DFT results

When an N atom (bonded to 1 Si at 1.77 Å and 3 Ga at 1.98 to 2.04 Å; bonded to the added Si; 1.4 Å into the GaN from the interface at the Ga face (0001) of GaN) at a Ga dangling bond (backed by three N) with Si in place of the Ga (charge +1; spin moment 1 μB; 0.8 Å into the GaN from the interface at the Ga face (0001) of GaN) in a stack of SiO2/GaN stack with interfaces on the polar GaN faces is calculated with PBEsol ΔSCF on HSE06 geometries (remark: atoms' shifts narrowly missed their lab check; one small model of the interface), the initial-state part of the N 1s shift (relative to the mean line inside the GaN without the defect) is 0.51 eV and the final-state (screening) part of the N 1s shift (relative to the mean line inside the GaN without the defect) is 0.07 eV.